Simulation summary

Q: What does transition-state theory on optB88-vdW//r2SCAN+rVV10 give for W(CO)6 adsorbed on a full inhibitor layer of (dimethylamino)trimethylsilane (bound by SiMe3(NMe2) + H* → SiC3H9* + C2H7N; 2.7 per nm²), less one molecule per cell, on amorphous Al2O3 with 7.2 OH per nm² (1.11 nm² cell, gas at 10 Pa) (remark: not checked against measurements; one patch of a glass that a learned potential made; the slab has a lower form; with estimated vibrations)?
A: The log10 of the equilibrium fractional coverage by the intact molecule, ignoring reactions (250 °C) is -5.2.

Task: estimate the PBEsol result for a random distribution of interstitial nitrogen in cubic IrAl (Pm-3m) (2.8 per 100 host sites, initial site from a DFT search) (remark: the interstitials may not be on their most stable site; many interstitials left their starting site).
Answer: root-mean-square displacement of the atoms from their lattice sites 0.13 Å, largest principal strain against the perfect crystal at equal volume (in any cell, uncertain by up to 2 points) 1.4 %, mean number of Al neighbors of an interstitial 2.9 and mean number of Ir neighbors of an interstitial 2